With PBEsol, we obtain for SnAg4Pd in C2/m, #12 (remark: without LO-TO splitting) a highest zone-center phonon of 180 cm-1.